First-principles data

SevenNet-0 (machine-learned potential) predicts that KLi2BiS4 [I-42m] has a single-crystal elastic constant C44 of 10.15 GPa, a νH of 0.323, a longitudinal wave velocity of the polycrystalline aggregate of 3.391 km s⁻¹, a polycrystalline transverse sound velocity of 1.734 km s⁻¹ and a Debye temperature from elastic constants of 196.4 K. SevenNet-0 (machine-learned potential) predicts that AgCs3Te [P63/m] has a single-crystal elastic constant C44 of 4.95 GPa, a νH of 0.368, a longitudinal wave velocity of the polycrystalline aggregate of 1.834 km s⁻¹, a polycrystalline transverse sound velocity of 0.839 km s⁻¹ and a Debye temperature from elastic constants of 76.18 K. PET-OMat-S (machine-learned potential) predicts that Ga2CuPd2Y [P-3m1] has a single-crystal elastic constant C44 of 13.06 GPa, a νH of 0.433, a longitudinal wave velocity of the polycrystalline aggregate of 3.833 km s⁻¹, a polycrystalline transverse sound velocity of 1.319 km s⁻¹ and a Debye temperature from elastic constants of 172.1 K. PET-MAD-S 1.6 (machine-learned potential) predicts that RbNaZn2P2 [P4mm] has a single-crystal elastic constant C44 of 14.55 GPa, a νH of 0.237, a longitudinal wave velocity of the polycrystalline aggregate of 3.947 km s⁻¹, a polycrystalline transverse sound velocity of 2.318 km s⁻¹ and a Debye temperature from elastic constants of 270.6 K. PET-OMAD-S (machine-learned potential) predicts that TaMoN2 [P321] has a single-crystal elastic constant C44 of 156.3 GPa, a νH of 0.329, a longitudinal wave velocity of the polycrystalline aggregate of 6.368 km s⁻¹, a polycrystalline transverse sound velocity of 3.215 km s⁻¹ and a Debye temperature from elastic constants of 483.7 K. PET-MAD-S 1.6 (machine-learned potential) predicts that Cd4Sr [I4/mmm] (remark: doubtful: it relaxed to a cell whose proportions differ from the given one's by over 8%) has a single-crystal elastic constant C44 of 16.65 GPa, a νH of 0.384, a longitudinal wave velocity of the polycrystalline aggregate of 2.864 km s⁻¹, a polycrystalline transverse sound velocity of 1.241 km s⁻¹ and a Debye temperature from elastic constants of 139.5 K. MACE-MPA-0 (machine-learned potential) predicts that ZnCdZrSc [P4mm] has a single-crystal elastic constant C44 of 65.73 GPa, a νH of 0.315, a longitudinal wave velocity of the polycrystalline aggregate of 4.208 km s⁻¹, a polycrystalline transverse sound velocity of 2.189 km s⁻¹ and a Debye temperature from elastic constants of 267.5 K. PET-OMat-S (machine-learned potential) predicts that Sr2SnSe3 [P-3m1] has a single-crystal elastic constant C44 of 35.05 GPa, a νH of 0.246, a longitudinal wave velocity of the polycrystalline aggregate of 4.005 km s⁻¹, a polycrystalline transverse sound velocity of 2.323 km s⁻¹ and a Debye temperature from elastic constants of 245.8 K. PET-OMat-S (machine-learned potential) predicts that Ba2La2InGa3Al4 [I4mm] has a single-crystal elastic constant C44 of 16.54 GPa, a νH of 0.255, a longitudinal wave velocity of the polycrystalline aggregate of 3.265 km s⁻¹, a polycrystalline transverse sound velocity of 1.872 km s⁻¹ and a Debye temperature from elastic constants of 205.1 K. LDA gives PbLiNa2 [F-43m] a single-crystal elastic constant C44 of 18.57 GPa and a νH of 0.308. SevenNet-l3i5 (machine-learned potential) predicts that Sn2Ag3Ni3 [P-6m2] has a single-crystal elastic constant C44 of 26.83 GPa, a νH of 0.386, a longitudinal wave velocity of the polycrystalline aggregate of 3.943 km s⁻¹, a polycrystalline transverse sound velocity of 1.702 km s⁻¹ and a Debye temperature from elastic constants of 226.3 K. PET-MAD-S 1.6+D3(BJ) (machine-learned potential) gives Rb2CdF2Cl2 [I4/mmm] a single-crystal elastic constant C44 of 8.66 GPa, a νH of 0.289, a longitudinal wave velocity of the polycrystalline aggregate of 3.635 km s⁻¹, a polycrystalline transverse sound velocity of 1.981 km s⁻¹ and a Debye temperature from elastic constants of 230.5 K.